Calculated properties

a-InGaZnO (In:Ga:Zn = 1:1:2), Zn atom (bonded to 4 O; to 5 O without the defect; 2.42 Å from the defect) at an O vacancy (charge +2; the missing O was bonded to 1 In, 1 Ga and 2 Zn; nearest metals Zn at 2.4 Å, In at 2.5 Å, Zn at 2.7 Å, Zn at 2.9 Å and Ga at 3.0 Å); LAK on r2SCAN geometries (remark: such values missed their lab check; a learned potential made the glass; includes a lasting rearrangement of the glass); ⁶⁷Zn NQCC (C_Q): 21.0 MHz
gas-phase reaction TeH(CF3) → Te + CHF3; CCSD(T)//PBE0-D3(BJ) (remark: not checked against measurements; spin-orbit coupling is treated only roughly); enthalpy of reaction at 298 K: 40.3 kJ/mol
monoclinic HfO2(010) between TiN(001) electrodes with 7.5 more O per nm², N atom (bonded to 5 Ti at 1.89 to 2.33 Å and 1 Al at 2.28 Å; bonded to the added Al; 0.3 Å into the electrode from the electrode's outer plane) at Al on N's site (in the electrode's outer plane) in a stack; PBEsol ΔSCF on r2SCAN geometries (remark: atoms' shifts narrowly missed their lab check; one small model of the interface; includes a wider rearrangement of the stack; atoms move off their sites); XPS binding energy of N 1s with respect to the Fermi level, calibrated to a single experimental line: 397.35 eV; E_B(N 1s) − mean E_B(N 1s, defect-free electrode interior): 0.06 eV; initial-state (IS) core-level shift ΔE_IS of N 1s, with the mean binding energy inside the electrode of the defect-free system taken as zero: -0.12 eV; N 1s final-state shift vs. the mean peak position in the electrode interior in the absence of the defect: 0.18 eV
free pair of neutral neon and potassium atoms, lowest state found, head-on (180° c.m. scattering), c.m. energies; scalar-relativistic CCSD(T) (remark: not checked against measurements); classical turning point at 1 eV: 2.032 Å; classical turning point at 3 eV: 1.759 Å; classical turning point at 10 eV: 1.458 Å; classical turning point at 30 eV: 1.154 Å; classical turning point at 100 eV: 0.813 Å; classical turning point at 300 eV: 0.593 Å